Calculated properties

crystal & case & method & remark & isotropic ⁵³Cr hyperfine coupling constant [MHz] & b(⁵³Cr) (hyperfine convention A∥ = a$_{iso}$ + 2b) [MHz] \\
\hline
Si & In–Cr defect pair (In$_{Si}$–Cr$_{i}$), charge 0, spin 5/2, about C3v symmetry, nucleus: Cr with 9 Si at 2.50 to 2.81 Å and 1 In at 2.64 Å, part of the defect and with the most spin & r²SCAN on HSE06 geometries & transition-metal guests' couplings missed their lab check; the orbital term is left out, and may be large; in a test radical the isotropic part was over 25% off the all-electron value & 7.32 & -0.17 \\